| Compound | Case | Functional | Cu 2p3/2 binding energy (referenced to the Fermi level, calibrated to one measured line) [eV] | Cu 2p3/2 core-level shift with respect to the substrate line [eV] |
|---|---|---|---|---|
| pristine copper (111) substrate | surface Cu atom (bonded to 9 Cu, and to C of the adsorbate; level with the adsorbate-free surface's top heavy atom) beside intact adsorbed HCHO, adsorption density 1.14 nm⁻² | PBEsol ΔSCF on r²SCAN+rVV10 geometries | 932.96 | 0.15 |